Simulation summary

Within DD-r2SCAN, Cl_As in GaAs (gallium monoarsenide) (total spin moment of 1 μB in the +1 charge state and 0 μB in the 0 charge state) (remark: one charge is never the lowest (negative U); one vibration describes it poorly; from an extrapolated curve; such barriers missed their lab check, and real ones can be far lower) is found to have an Eb (Marcus), electron capture, q = +1 of 0.08 eV, an Eb,p (classical, CC diagram, q = 0 before capture) of 0.03 eV and a ΔEb for h⁺ capture (Marcus), initial charge state 0 of 0.00 eV.
Co substituting for Ti at the (131) twin boundary in C54 TiSi2 (substituting for Ti 3.2 Å from the boundary plane, one solute atom per 0.73 nm², with a the shortest axis and c the longest) was studied in DFT-r2SCAN (remark: not checked against measurements), where its segregation energy relative to a substitutional site in bulk TiSi2 (negative = favorable segregation) equals 0.17 eV.
Within PBEsol on r2SCAN+rVV10 geometries, the 6-cation-layer free-standing (10-10) slab of hexagonal wurtzite ZnO (P63mc) (dopants in the second cation layer: 1 Mg for Zn in a bare 2×1 cell of 34 Å²) (remark: not checked against measurements) is found to have a solution energy (taking up rock-salt MgO and giving off wurtzite ZnO) of 0.201 eV per Mg and a dopant-induced shift in the vacuum-level step ΔE_vac (dopant side minus far side) of 0.02 eV.
the aqueous cleavage of the Sn-O bond of Sn(OH)3-OZn(OH)(H2O)2 (a cluster model of an oxide of In, Ga, Zn or Sn, such as IGZO or ITO) by oxalic acid (3 additional explicit waters, etchant concentration 1 mol/L, via initial coordination of the entering group to the metal) was studied in PBE0-D3(BJ)/SMD//B3LYP-D4 (remark: this method missed its lab check; includes the metal's uptake of water; the metal may hold too few waters; forms with a further bridge, which can be much lower, were left out), where its ΔG of the product complex vs. separated reactants (25 °C) equals -153.7 kJ/mol.